diamond cubic silicon, Ge(Si)–V(Si) center, in the energetically most favorable arrangement on its migration route by HSE06 (remark: a rival form or path lies close; the same calculation in r2SCAN missed its lab check) => lowest eigenvalue of the elastic dipole tensor in charge state 0 (positive for lattice expansion) -19.6 eV, intermediate principal elastic dipole component, charge 0 (sign convention: positive = expansive) -19.2 eV, largest eigenvalue of the defect force-dipole tensor at charge 0 (positive when the defect expands the lattice) 1.2 eV
zinc blende silicon carbide, Zn(Si), ground-state configuration in each charge state by HSE06 (remark: not checked against measurements) => lowest principal elastic dipole moment at charge -1 and E_F = E_v (positive sign: defect expands the lattice) 3.7 eV, intermediate principal double-force moment of the defect (elastic dipole, positive = expansive), charge -1, Fermi level at the top of the valence band 10.3 eV, highest elastic dipole principal value for the defect with charge -1, Fermi level at the top of the valence band (expansion positive) 10.3 eV
α-quartz silica, Li(i), ground-state configuration in each charge state by HSE06 (remark: not checked against measurements) => lowest principal elastic dipole moment at charge +1 and E_F = E_v (positive sign: defect expands the lattice) -0.5 eV, intermediate principal double-force moment of the defect (elastic dipole, positive = expansive), charge +1, Fermi level at the top of the valence band 0.8 eV, highest elastic dipole principal value for the defect with charge +1, Fermi level at the top of the valence band (expansion positive) 2.0 eV
monoclinic hafnia, In(i), in the energetically most favorable arrangement on its migration route by PBEsol (remark: a rival form or path lies close; not checked against measurements) => lowest principal elastic dipole moment at charge +1 and E_F = E_v (positive sign: defect expands the lattice) 10.6 eV, intermediate principal double-force moment of the defect (elastic dipole, positive = expansive), charge +1, Fermi level at the top of the valence band 20.8 eV, highest elastic dipole principal value for the defect with charge +1, Fermi level at the top of the valence band (expansion positive) 26.8 eV
C-type scandia, F(O)–V(O) center, ground-state configuration in each charge state by HSE06 (remark: the supercell may bias an open shell's anisotropy; not checked against measurements) => lowest eigenvalue of the elastic dipole tensor in charge state 0 (positive for lattice expansion) 0.8 eV, intermediate principal elastic dipole component, charge 0 (sign convention: positive = expansive) 2.8 eV, largest eigenvalue of the defect force-dipole tensor at charge 0 (positive when the defect expands the lattice) 5.5 eV
cubic diamond (carbon), Ag(C), ground-state configuration in each charge state by r²SCAN (remark: the spin is unsure) => lowest principal elastic dipole moment at charge +1 and E_F = E_v (positive sign: defect expands the lattice) 29.6 eV, intermediate principal double-force moment of the defect (elastic dipole, positive = expansive), charge +1, Fermi level at the top of the valence band 42.8 eV, highest elastic dipole principal value for the defect with charge +1, Fermi level at the top of the valence band (expansion positive) 42.8 eV
cubic Y2O3 (Ia-3), Cl on O's site next to a vacancy of O, in the lowest form on its migration path by PBEsol (remark: a rival form or path lies close; not checked against measurements) => lowest principal elastic dipole moment at charge +3 and E_F = E_v (positive sign: defect expands the lattice) 6.3 eV, intermediate principal double-force moment of the defect (elastic dipole, positive = expansive), charge +3, Fermi level at the top of the valence band 14.4 eV, highest elastic dipole principal value for the defect with charge +3, Fermi level at the top of the valence band (expansion positive) 17.1 eV
α-Al2O3 (R-3c), Na on Al's site, in its lowest form at each charge by r²SCAN (remark: the supercell may bias an open shell's anisotropy; not checked against measurements) => lowest eigenvalue of the elastic dipole tensor in charge state 0 (positive for lattice expansion) 12.3 eV, intermediate principal elastic dipole component, charge 0 (sign convention: positive = expansive) 14.1 eV, largest eigenvalue of the defect force-dipole tensor at charge 0 (positive when the defect expands the lattice) 15.8 eV
wurtzite ZnO (P63mc), Li on Zn's site next to a vacancy of Zn, in its lowest form at each charge by HSE06 (remark: not checked against measurements) => lowest principal elastic dipole moment at charge -2 and E_F = E_v (positive sign: defect expands the lattice) -0.3 eV, intermediate principal double-force moment of the defect (elastic dipole, positive = expansive), charge -2, Fermi level at the top of the valence band 0.3 eV, highest elastic dipole principal value for the defect with charge -2, Fermi level at the top of the valence band (expansion positive) 0.6 eV
rhombohedral LAO (R-3c), C(i), in the energetically most favorable arrangement on its migration route by r²SCAN (remark: rough, as the host's stress is far from linear; a rival form or path lies close; depends on the cell's size; not checked against measurements) => lowest principal elastic dipole moment at charge +4 and E_F = E_v (positive sign: defect expands the lattice) 15.9 eV, intermediate principal double-force moment of the defect (elastic dipole, positive = expansive), charge +4, Fermi level at the top of the valence band 24.6 eV, highest elastic dipole principal value for the defect with charge +4, Fermi level at the top of the valence band (expansion positive) 42.3 eV
monoclinic zirconium dioxide (P2_1/c), Zr(i), ground-state configuration in each charge state by r²SCAN (remark: the supercell may bias an open shell's anisotropy; not checked against measurements) => lowest principal elastic dipole moment at charge +3 and E_F = E_v (positive sign: defect expands the lattice) 12.7 eV, intermediate principal double-force moment of the defect (elastic dipole, positive = expansive), charge +3, Fermi level at the top of the valence band 25.1 eV, highest elastic dipole principal value for the defect with charge +3, Fermi level at the top of the valence band (expansion positive) 28.5 eV
beta-silicon nitride (P6_3/m), S(N)–V(N) center, in the energetically most favorable arrangement on its migration route by PBEsol (remark: a rival form or path lies close; not checked against measurements) => lowest principal elastic dipole moment at charge +2 and E_F = E_v (positive sign: defect expands the lattice) 10.7 eV, intermediate principal double-force moment of the defect (elastic dipole, positive = expansive), charge +2, Fermi level at the top of the valence band 11.6 eV, highest elastic dipole principal value for the defect with charge +2, Fermi level at the top of the valence band (expansion positive) 19.5 eV